First-principles data

| compound | space group | case | theory | volume [Å³ per atom] |
|---|---|---|---|---|
| Ta6O13 | C2/m | +2.4% biaxial strain in the (001) plane | DFT-PBEsol | 13.7 |